According to HSE06, Cu on a lattice site in elemental silicon (lowest-energy structure taken separately for each charge) (remark: the spin is unsure; it may have changed its form) has a strain-induced shift in formation energy for the lowest-energy defect orientation, uniaxial stress along [110], +1% strain, q = 0 of -67 meV. At the r2SCAN+rVV10 level, the reaction SiH3CH3(g) → SiH2CH3* + H* (dissociative adsorption) at the two atoms of one dimer (bare Si and bare Si) on adsorbate-free Si(001)-(2×1) with one Ga atom immediately below the reaction site (2.36 nm² simulation cell) shows a zero-point vibrational contribution to the activation energy out of the adsorbed precursor state of -0.02 eV, a zero-point energy correction to the transition-state energy relative to the separated reactants of 0.00 eV, a zero-point vibrational contribution to ΔE_ads in the pre-reaction state of 0.02 eV and a zero-point correction to ΔE_rxn, from the separated reactants to the product of 0.04 eV. At the r2SCAN with HSE06 band edges level, a Cu interstitial defect in beta-gallia (remark: a lower state may be missing; a further charge may be stable) shows a lowest stable charge state of 0.00 e. At the r2SCAN+rVV10 on rescaled rev-vdW-DF2 geometries level, As in place of one Rh atom 0.5 Å below the Si-terminated MnP-type RhSi(011) surface (axes b < a < c, As relaxes off the site) (remark: the same calculation in rev-vdW-DF2 missed its lab check on pure metals; metastable, as the impurity lies lower away from the site; reference state: a whole plane shifted sideways, so it may depend on the slab's size) shows a solute segregation energy (zero at the corresponding site 3.3 Å deep, negative where this site is more stable) of -1.60 eV. At the LDA on r2SCAN+rVV10 geometries level, a free-standing (001) film of 2 cation layers cut from monoclinic (P21/c) HfO2 (in-plane lattice relaxed, with areas as cut, bare) (remark: not checked against measurements; the film left that phase as it relaxed, and what it became depends on the search) shows a slab energy in excess of the bulk crystal divided by the total area of both surfaces of 1.076 J/m², an energy with respect to the bulk monoclinic (P21/c) phase of 885.1 meV per cation and an abs. face-to-face vacuum-level offset of 0.00 eV. According to HSE06 on r2SCAN geometries, an O vacancy holding one H (charge 0; with one electron trapped on metals) in amorphous ternary oxide containing gallium and zinc in a mole ratio of 1 to 2 (remark: not checked against measurements; a learned potential made the glass; such forms are almost never the stable ones; some sites may ionize in a larger cell) has a σ of the entire EPR pattern (In, Ga and H hfs), avg. of 10 sites of 70.1 mT, a minimum standard deviation of the full EPR spectrum due to In, Ga and H hyperfine coupling among 10 sites of 1.6 mT, a largest overall EPR linewidth (standard deviation) from In, Ga and H hyperfine interactions across 10 sites of 128.4 mT and a site-to-site scatter (1σ, 10 sites) in the standard deviation of the entire EPR pattern arising from In, Ga and H hyperfine interactions of 43.6 mT. At the HSE06 (partly with r2SCAN force constants) + T-matrix and Boltzmann transport level, Sb on As's site in zinc-blende InAs [F-43m] (neutral, 1e20 defects/cm³, 300 K, relaxation-time approximation) (remark: the same calculation in r2SCAN missed its lab check) shows an upper cutoff frequency for 50% of the cumulative phonon thermal conductivity of 1.1 THz and a phonon MFP at 50% thermal conductivity accumulation of 430 nm. According to ωB97X-D3(BJ), the gas-phase silylation GeCl4 + SiHCl3 → GeCl3SiCl3 + HCl has a reacting Ge-Cl bond length in reactant 1 of 2.11 Å, a MBO of the reacting Ge–Cl bond in reactant 1 of 1.12, a Hirshfeld charge of Ge in the first reactant of 0.42 e, a H–Si bond length (reacting bond, second reactant) of 1.47 Å and a second-reactant Mayer bond order for the H–Si bond that undergoes reaction of 0.94. At the rev-vdW-DF2 level, gaseous Al2(OSiMe3)2Cl4 in the saturated vapor over solid Al2(OSiMe3)2Cl4 (molecular crystal, space group P21/c, 2 formula units per primitive cell) (remark: this method missed its lab check on differences between like compounds; melting and decomposition are ignored; this method overstates metal-organics' vapor pressures, on average over tenfold; this functional's sublimation energies depend on the pseudopotentials) shows a mole fraction x at the 1 Torr vapor-pressure temperature of 1. According to RPBE//rev-vdW-DF2, an adlayer of atomic P on Si-terminated PtSi(011) (axes b < a < c) (periodic surface cell of 1.58 square nanometres) (remark: not checked against measurements) has an average formation energy per adsorbate at a coverage of 0.6 nm⁻², relative to gas-phase PH3 and H2 of 0.16 eV, an average formation energy per adsorbate at a coverage of 2.5 nm⁻², relative to gas-phase PH3 and H2 of -0.22 eV, an average formation energy per adsorbate at a coverage of 5.1 nm⁻², relative to gas-phase PH3 and H2 of -0.20 eV, an average formation energy per adsorbate at a coverage of 7.6 nm⁻², relative to gas-phase PH3 and H2 of -0.24 eV and an average formation energy per adsorbate at a coverage of 10.1 nm⁻², relative to gas-phase PH3 and H2 of -0.12 eV. At the transition-state theory on rev-vdW-DF2//r2SCAN+rVV10 level, phenol adsorbed on amorphous SiO2 with 4.1 OH per nm² (1.45 nm² cell) (remark: not checked against measurements; one patch of a glass that a learned potential made; the reference surface relaxed to a lower form; the slab has a lower form) shows an activation energy for molecular desorption from the Arrhenius equation at 250 °C of 0.97 eV, a log10 of the first-order rate constant for molecular desorption in s⁻¹ at 150 °C of 6.6, a log10 of the first-order rate constant for molecular desorption in s⁻¹ at 250 °C of 8.8, a log10 of the first-order rate constant for molecular desorption in s⁻¹ at 350 °C of 10.3 and a log10 of the first-order rate constant for molecular desorption in s⁻¹ at 450 °C of 11.4. At the r2SCAN+rVV10 level, dichlorobis(cyclopentadienyl)hafnium adsorbed on a full inhibitor layer of butanethiol (bound by BuSH → C4H9S* + ½ H2; 5.7 per nm²), less one molecule per cell, on clean (0001) surface of ruthenium (1.57 nm² periodic slab model) shows a nearest-neighbour distance from the molecule's Cl to inhibitor H of 2.94 Å, a h(Hf) of the precursor above the uppermost heavy atom of the unperturbed layer of 2.2 Å and an adsorbate net charge from Bader analysis of -0.01 e. According to LDA, tetragonal (P42/nmc) HfO2 with V on 12.5% of the cation sites and compensating vacancies on 3.12% of the cation sites (stress-free, one quasi-random Hf27V4O64 cell) (remark: the same calculation in r2SCAN+rVV10 missed its lab check; the tetragonal cell is distorted, and is tetragonal only on average) has a relative energy (polar Pca2_1 phase = 0) of -14.5 meV per formula unit. According to r2SCAN with HSE06 band edges, an Au-for-Ga substitution in gallium(III) arsenide (remark: a lower state may be missing) has a maximum stable charge state, q_max of 0.00 e. According to transition-state theory on r2SCAN+rVV10 (no better than guessing on published processes), the initial uptake of (cyclopentadienyl)tris(dimethylamido)hafnium after the inhibitor bis(dimethylamino)dimethylsilane (100 Pa; a full layer wherever it stays) on bare Cu(111) surface relative to amorphous SiO2 with 4.1 OH nm⁻² (under 10 Pa of precursor) (remark: this method missed its lab check on sticking probabilities; first steps on ideal surfaces, not a film's selectivity; one patch of a glass that a learned potential made; the slab has a lower form; this approach missed its lab check on selectivity; uptake on Cu(111) may be too high; uptake on SiO2 is rough) has a log10 of the uptake rate ratio of Cu(111) to SiO2 at 150 °C of 8.9, a log10 of the uptake rate ratio of Cu(111) to SiO2 at 250 °C of 8.8 and a log10 of the uptake rate ratio of Cu(111) to SiO2 at 350 °C of 8.3. At the CCSD(T)//ωB97X-D3(BJ) level, the gas-phase EI fragmentation pathway NbH2 + e⁻ → NbH + H⁺ + 2e⁻ (remark: not checked against measurements) shows a thermochemical threshold Eth(0 K) of 16.32 eV. At the r2SCAN+rVV10 level, the band of the Ge-H stretch of GeH bonded to three Ge (2 modes per cell) at the reacting site after the step SiH3CH3(g) → SiH2CH3* + H* (at two bonded surface atoms (bare Ge and bare Ge)) on H-terminated Ge(110) (apart from the reaction site) (slab model with a cell area of 1.4 nm²) (remark: not checked against measurements; this method's intensities are noisy on Si and Ge, and weak ones by twofold or more; the product may have lower forms) shows an integrated IR absorption intensity per cell, polarised along the surface normal of 29 km/mol. According to r2SCAN+rVV10, wz-AlN:Mg,V with 16.7% Mg and 8.33% V as percentages of all cation sites (0 GPa, Al36Mg8V4N48 quasirandom supercell, single configuration) has a mean Z*⊥(Al), perpendicular to c of 2.63 e, a mean transverse (Born) effective charge Z*T of Al for displacement and polarization along c of 2.76 e, a mean Z*⊥(Mg), perpendicular to c of 1.83 e, a mean transverse (Born) effective charge Z*T of Mg for displacement and polarization along c of 2.06 e, a mean Z*⊥(V), perpendicular to c of 3.12 e and a mean transverse (Born) effective charge Z*T of V for displacement and polarization along c of 3.53 e. At the r2SCAN level, an O atom (bonded to 1 In and 2 Ga; 3.01 Å from the defect) at an O vacancy holding one H (charge -1; as H on metal; the missing O was bonded to 1 In, 1 Ga and 2 Zn; nearest metals Ga at 1.9 Å, Zn at 2.4 Å, Zn at 2.5 Å, In at 2.9 Å and Ga at 3.4 Å) in amorphous InGaZnO4 (cooled at 270 K/ps) (remark: such values missed their lab check; a learned potential made the glass; it may ionize in a larger cell; metals trap two of the electrons, and in HSE06 such forms are almost never as stable as charge +1) shows an electric quadrupole coupling constant C_Q of the O-17 nucleus of 5.00 MHz and an EFG asymmetry parameter η of 0.53. According to transition-state theory on HSE06-D3(BJ)//r2SCAN+rVV10, the reaction Mo(C6H6)* + H2 → Mo(H2)* + C6H6 (with the co-reactant's H-H bond parted) on amorphous Al2O3 with 7.2 OH per nm², carrying the product of Mo(C6H6)2 → Mo(C6H6)* + C6H6 (1.11 nm² cell, gas at 10 Pa) (remark: not checked against measurements; a higher saddle may lie on the way; a lower path may exist; a spin crossing wasn't calculated; an upper limit; its electronic state is in doubt; one patch of a glass that a learned potential made; the adsorbed product is no minimum; the precursor's own reaction is doubtful; the products lie above the transition state; the slab has a lower form) has a base-10 logarithm of the per-site net rate in s⁻¹ at 150 °C, assuming no competing reactions of -3.6, a base-10 logarithm of the per-site net rate in s⁻¹ at 250 °C, assuming no competing reactions of -1.7, a base-10 logarithm of the per-site net rate in s⁻¹ at 350 °C, assuming no competing reactions of -0.8 and a base-10 logarithm of the per-site net rate in s⁻¹ at 450 °C, assuming no competing reactions of -0.2. At the r2SCAN level, Si at the Σ19 (116)[1-10] symmetric tilt grain boundary in bcc Mo (minimum-energy interstitial configuration, one solute per 0.61 nm²) (remark: this method missed its lab check) shows a segregation energy ΔE_seg from a bulk Mo substitutional site (negative if bound) of -0.91 eV. According to PBEsol, a Cl interstitial defect in alpha-beryllia (at the global minimum of its migration energy profile) (remark: a rival form or path lies close; not checked against measurements) has a defect relaxation volume in charge state -1 at EF = E_VBM of 26.9 Å3 and a trace of the relaxation volume tensor for q = -1, EF at the CBM of 19.2 Å3. At the r2SCAN+rVV10 level, ZrO2 (T phase, P42/nmc symmetry) (in-plane lattice fixed to the polar phase's (101) plane at +2% biaxial strain, most stable orientation of this phase) shows an effective CN of Zr of 6.4, an average bond length of Zr of 2.151 Å, an effective CN of O of 3.2 and an average bond length of O of 2.151 Å. According to B2GP-PLYP-D3(BJ)//ωB97X-D3(BJ), the gas-phase dissociation Zn(EtCp)2 → Zn(EtCp) + EtCp (remark: not checked against measurements) has a bond dissociation energy at 0 K of 2.61 eV.